orthorhombic Sb₂Se₃ (Pnma), Br-on-Se substitution, 4c Wyckoff site, 3 Sb neighbors, mean distance 2.76 Å by r2SCAN+rVV10 -> distance from the Br atom to its nearest neighbour, Sb (charge -1) 2.94 Å, displacement of the Br atom from the lattice site (charge -1) 0.10 Å